Calculated properties

Formula	Case	Theory	Remark	Result
amorphous InGaZnO4	O atom (bonded to 1 In, 2 Ga and 1 Zn; 3.86 Å from the defect) at an O vacancy holding one H (charge +1; as H on metal; the missing O was bonded to 2 Ga and 2 Zn; nearest metals Zn at 1.7 Å, Ga at 1.7 Å, Ga at 2.3 Å, Zn at 2.6 Å and Zn at 3.6 Å)	LAK on r2SCAN geometries	such values missed their lab check; a learned potential made the glass	¹⁷O C_Q 3.54 MHz
α-cristobalite SiO2(101) with 4.9 single silanols per nm²	Hf atom (in C2H7HfO3; bonded to 3 O, and to 2 O of the surface) of the adsorbed product of the step O-Hf(OMe)3* + H2O → O-Hf(OH)(OMe)2* + MeOH (earlier: Hf(OMe)4 monomer binds at O-H and loses OMe as MeOH), coverage 0.61 per nm²	HSE06 ΔSCF on r2SCAN+rVV10 geometries	not checked against measurements; the product may have lower forms; less sure for a transition metal in a compound	core-level Hf 4f7/2 binding-energy shift (relative to Hf bonded to 4 O in gaseous Hf(OMe)4) 0.88 eV
Ru(0001), with a quarter layer of O in hcp hollows (2×2)	surface Ru atom (bonded to O and 9 Ru, and to Si of the adsorbate; 1.2 Å below the adsorbate-free surface's top heavy atom) beside intact adsorbed Si2Cl6, coverage 0.99 per nm²	r2SCAN+rVV10	at best metastable, as a reacted form is lower	Ru-O bond distance 2.11 Å; Ru-Ru bond length (min) 2.55 Å; max. Ru-Ru bond distance 2.83 Å; Ru(surface)-Si(adsorbate) bond distance 2.49 Å
free-standing (011)-oriented film of polar orthorhombic HfO2 (Pmn21, 5 cation layers thick)	indexed on a 3.4 × 5.1 × 3.8 Å cell, with 2 H2O taken up on each face per 43 Å² cell, faces named by its polarization as cut	r2SCAN on r2SCAN+rVV10 geometries	not checked against measurements	polymorph energy of the bulk from which the slab was cut, measured from the monoclinic (P21/c) bulk 125.0 meV per cation